| compound | system | method | remark | ΔE_des of the etch product [eV] |
|---|---|---|---|---|
| amorphous AlOF | reaction Al(py)* + 3 F* → Al vacancy + AlF3(py)(g) (py = pyridine) at a top Al atom (originally bonded to 4 F and 2 O), reconstructed surface, 1.39 nm² cell | ωB97M-V//r2SCAN+rVV10 | not checked against measurements; a state may be metastable; one site of one small amorphous model | 4.96 |
| (100) surface of β-ZrF₄ | reaction Zr(CH3)* + 3 F* → Zr vacancy + ZrF3(CH3)(g) at a top Zr atom (originally bonded to 6 F), in-plane supercell area: 1.54 nm2 | HSE06-D3(BJ)//r2SCAN+rVV10 | not checked against measurements | 3.10 |
| bare α-Al2O3(0001) | reaction Al(HCOO)3* + 3 H* (on O) → Al vacancy holding 3 H + Al(HCOO)3(g) at a top Al atom (originally bonded to 3 O), 1.37 nm² cell | rev-vdW-DF2//r2SCAN+rVV10 | not checked against measurements | 5.68 |
| bare (010) face of beta-phase Ga₂O₃ | reaction GaCl3(NH3)2* + 3 H* (on O) → Ga vacancy holding 3 H + GaCl3(NH3)2(g) at a top Ga atom (originally bonded to 3 O), in-plane supercell area: 1.37 nm2 | rev-vdW-DF2//r2SCAN+rVV10 | not checked against measurements; a state may be metastable; the surface is metastable, as it has a lower form | 2.97 |
| m-ZrO₂(1̄11) fluorinated to 18.0 F per nm² | reaction ZrBr3* + F* → Zr vacancy + ZrFBr3(g) at a top Zr atom (originally bonded to already come out onto the surface, 6.4 Å from its site, and has 6 F), reconstructed surface, 1.33 nm² cell | HSE06-D3(BJ)//r2SCAN+rVV10 | not checked against measurements; a state may be metastable; the surface has many rebuilt forms, and lower ones may exist; the surface is metastable, as it has a lower form | 2.47 |
| (101̄4) CoCl₂ | reaction Co(C2H5)2* → Co vacancy + Co(C2H5)2(g) at a top Co atom (originally bonded to 5 Cl), in-plane supercell area: 1.49 nm2 | HSE06-D3(BJ)//r2SCAN+rVV10 | not checked against measurements; another spin state is close in energy; its electronic state is in doubt | 1.90 |
| ScF₃ (100) facet at its site of sixfold coordination | reaction Sc* + 3 F* → Sc vacancy + ScF3(g) at a top Sc atom (originally bonded to 6 F), in-plane supercell area: 1.62 nm2 | ωB97M-V//r2SCAN+rVV10 | not checked against measurements; includes a rearrangement of the surface; the vacancy's form may be peculiar to r2SCAN+rVV10 | 4.59 |
| (101̄4) MnCl₂ | reaction Mn* + 2 Cl* → Mn vacancy + MnCl2(g) at a top Mn atom (originally bonded to 5 Cl), in-plane supercell area: 1.58 nm2 | RPBE//r2SCAN+rVV10 | not checked against measurements | 1.07 |
| a-HfO₂ with 6.7 F/nm² | reaction Hf(HCOO)4* → Hf vacancy + Hf(HCOO)4(g) at a top Hf atom (originally bonded to 5 F and 1 O), in-plane supercell area: 1.19 nm2 | rev-vdW-DF2//r2SCAN+rVV10 | not checked against measurements; a state may be metastable; one patch of a glass that a learned potential made; the surface is metastable, as it has a lower form | 4.49 |
| InF3(01-12) | reaction In(HCOO)* + 2 F* → In vacancy + InF2(HCOO)(g) at a top In atom (originally bonded to 6 F), 1.17 nm² cell | ωB97M-V//r2SCAN+rVV10 | not checked against measurements | 4.92 |
| CuCl2(001) | reaction Cu(NH3)* + 2 Cl* → Cu vacancy + CuCl2(NH3)(g) at a top Cu atom (originally bonded to 4 Cl), 1.67 nm² cell | HSE06-D3(BJ)//r2SCAN+rVV10 | not checked against measurements; a lower magnetic state may exist; its electronic state is in doubt | 2.42 |
| β-ZrF4(100) with one added ZrF4 unit | reaction ZrCl2* + 2 F* → ZrF2Cl2(g) at the added Zr atom (originally bonded to 6 F), 1.54 nm² cell | ωB97M-V//r2SCAN+rVV10 | not checked against measurements | 1.89 |
| MgCl2(10-14) | reaction MgH* + Cl* → Mg vacancy + MgHCl(g) at a top Mg atom (originally bonded to 5 Cl), 1.56 nm² cell | rev-vdW-DF2//r2SCAN+rVV10 | not checked against measurements | 2.69 |
| LaCl3(10-10) | reaction La(NH3)* + 3 Cl* → La vacancy + LaCl3(NH3)(g) at a top La atom (originally bonded to 8 Cl), 1.96 nm² cell | ωB97M-V//r2SCAN+rVV10 | not checked against measurements | 5.41 |
| α-AlF₃(011̄2) at the pentacoordinated surface site | reaction Al(acac)* + 2 F* → Al vacancy + AlF2(acac)(g) at a top Al atom (originally bonded to 5 F), in-plane supercell area: 1.92 nm2 | RPBE//r2SCAN+rVV10 | not checked against measurements | 2.55 |
| CaF2(111) | reaction Ca(hfac)* + F* → Ca vacancy + CaF(hfac)(g) at a top Ca atom (originally bonded to 7 F), 1.52 nm² cell | rev-vdW-DF2//r2SCAN+rVV10 | not checked against measurements | 4.88 |
| surface-fluorinated wurtzite ZnO(101̄0), θ(F) = 11.9 nm⁻² | reaction ZnCl* + F* → Zn vacancy + ZnFCl(g) at a top Zn atom (originally bonded to 4 F and 1 O), in-plane supercell area: 1.34 nm2 | rev-vdW-DF2//r2SCAN+rVV10 | not checked against measurements; the surface is metastable, as it has a lower form | 2.15 |
| F-covered bixbyite Y₂O₃(111) with 3.1 F atoms per nm² | reaction YCl3* → Y vacancy + YCl3(g) at a top Y atom (originally bonded to 3 O and 3 F), in-plane supercell area: 1.94 nm2 | ωB97M-V//r2SCAN+rVV10 | not checked against measurements; a state may be metastable | 9.02 |
| HfF₄ (100) with one HfF₄ unit added | reaction HfBr2* + 2 F* → HfF2Br2(g) at the added Hf atom (originally bonded to 6 F), in-plane supercell area: 1.52 nm2 | ωB97M-V//r2SCAN+rVV10 | not checked against measurements | 2.01 |
| (0001) LaF₃ | reaction La(hfac)* + 2 F* → La vacancy + LaF2(hfac)(g) at a top La atom (originally bonded to 9 F), in-plane supercell area: 1.33 nm2 | rev-vdW-DF2//r2SCAN+rVV10 | not checked against measurements | 5.07 |
| bare NiO(100) | reaction NiCl2(NMe3)2* + 2 H* (on O) → Ni vacancy holding 2 H + NiCl2(NMe3)2(g) at a top Ni atom (originally bonded to 5 O), 1.38 nm² cell | RPBE//r2SCAN+rVV10 | not checked against measurements | -0.27 |
| CuI(110) | reaction Cu(CO)* + I* → Cu vacancy + CuI(CO)(g) at a top Cu atom (originally bonded to 3 I), 1.52 nm² cell | RPBE//r2SCAN+rVV10 | not checked against measurements; includes a rearrangement of the surface; the vacancy's form may be peculiar to r2SCAN+rVV10 | 0.63 |
| (110) ZnF₂ | reaction ZnBr2* → Zn vacancy + ZnBr2(g) at a top Zn atom (originally bonded to 5 F), in-plane supercell area: 1.65 nm2 | HSE06-D3(BJ)//r2SCAN+rVV10 | not checked against measurements | 2.75 |
| GaF₃ (011̄2) facet at its site of sixfold coordination | reaction GaCl3* → Ga vacancy + GaCl3(g) at a top Ga atom (originally bonded to 6 F), in-plane supercell area: 2.01 nm2 | HSE06-D3(BJ)//r2SCAN+rVV10 | not checked against measurements; a state may be metastable | 2.50 |